1. delafossite AgInO<sub>2</sub> (No. 166), neutral silver monovacancy, 28-atom cell: DFT (PBE) mean outward NN displacement Δr around the defect 0.041 Å, largest host-atom relaxation distance 0.054 Å